Bi2Si3O9 (No. 176), Zn incorporated on the Bi sublattice, substitution level 1/4 by HSE06 hybrid DFT (remark: doubtful: it includes the strain energy of another functional's geometry) => substitution energy E_sub 3.0 eV
Y2CI2 (No. 166), Ge incorporated on the C sublattice, substitution level 1/7 by DFT-LDA (remark: doubtful: it includes the strain energy of another functional's geometry) => substitution energy E_sub -0.6 eV
TiV2 (Fd-3m), Ta substituting for Ti, 1 in 8 by r2SCAN meta-GGA => substitution energy E_sub -0.6 eV
NbFeRh6 (P4/mmm), Ni substituting for Fe, 1 in 4 by r2SCAN meta-GGA => substitution energy E_sub 0.8 eV
Hf8C3N2 (No. 12), B incorporated on the C sublattice (site 2 of 2), substitution level 1/6 by r2SCAN+D3(BJ)+SOC (remark: doubtful: it includes the strain energy of another functional's geometry) => substitution energy E_sub 1.0 eV
alpha2-trititanium aluminide, Mg incorporated on the Ti sublattice, substitution level 1/18 by DFT-LDA (remark: doubtful: it includes the strain energy of another functional's geometry) => substitution energy E_sub 0.9 eV
Nb3Au2 (I4/mmm), Pt substituting for Au, 1 in 10 by r2SCAN-L (remark: doubtful: it includes the strain energy of another functional's geometry) => substitution energy E_sub -0.7 eV
Ga3AlAs4 (P21), Zn substituting for Ga (site 3 of 3), 1 in 12 by DFT (PBEsol) => substitution energy E_sub 0.4 eV
Mg8LaSb6 (magnesium lanthanum antimonide) (No. 148), Pb incorporated on the Sb sublattice, substitution level 1/12 by optB86b-vdW (remark: doubtful: it includes the strain energy of another functional's geometry) => substitution energy E_sub 1.0 eV
intermetallic Ta2Ni3 (No. 129), Hf incorporated on the Ta sublattice (10-fold site), substitution level 1/16 by HSE06 hybrid DFT => substitution energy E_sub -0.4 eV
K2VFCl4 (P4/mmm), Co substituting for V, 1 in 4 by DFT (PBEsol) => substitution energy E_sub 3.0 eV
intermetallic TaMo (No. 139), Nb incorporated on the Ta sublattice (8-fold site), substitution level 1/16 by HSE06 hybrid DFT => substitution energy E_sub 0.1 eV